VSiP (#12) / r²SCAN / resistivity–mean free path product along the worst axis: 43.8 ×10⁻¹⁶ Ω m²